Calculated properties

| Formula | Space group | Functional | Result |
|---|---|---|---|
| C12H8O3S | P-1, No. 2 | r2SCAN+rVV10 | E(VB) − E(VB−1) 0.00 eV |
| CaCuGe2O6 | P2_1/c, No. 14 | DFT-HSE06 | theoretical minimum direct band gap 4.18 eV |
| CuFe2V3O12 | P-1, No. 2 | r2SCAN+U | theoretical energy band gap 0.87 eV |
| TiCrSb | Pnma | DFT-r2SCAN | bulk modulus K 94 GPa |
| Rb2Cu2PaSe4 | C2/m, No. 12 | r2SCAN+rVV10 shifted to the HSE06 gap | theoretical absorption threshold measured from the band-gap energy 0.32 eV; photon energy at which the direct absorption coefficient reaches 10 μm⁻¹ 3.48 eV; direct-transition absorption coefficient α(589 nm) 0.39 per μm; ideal PCE at 0.5 μm absorber thickness (direct transitions only) 16.1 % |
| AgMg2GaSe4 | I-42m, No. 121 | r2SCAN+rVV10 | elastic stiffness C11 70.8 GPa; elastic stiffness C12 49.1 GPa; elastic stiffness C13 48.1 GPa; elastic stiffness C33 63.7 GPa; elastic stiffness C44 23.9 GPa; elastic stiffness C66 25.5 GPa |
| CdIn4As4S | R3m, No. 160 | r2SCAN+rVV10 | mh (∥ ab) 0.42 m0; c-axis hole effective mass 14 m0 |
| Tl3Mg2NiF9 | P-3m1, No. 164 | r2SCAN+U | electron effective mass 7.30 m0 |